Computed values

| Crystal | Symmetry | System | Functional | Remark | E$_{bind}$ (> 0 attractive, < 0 repulsive) [eV] |
|---|---|---|---|---|---|
| cubic Cu | Fm$\bar{3}$m, no. 225 | substitutional Al-Ru pair (both on Cu sites), 108-site cell, d$_{pair}$ = 2.52 Å, site-to-site distance 2.53 Å, 4 host neighbors in common | r2SCAN | this method missed its lab check on indium's pairs in Cu and Ag | 0.263 |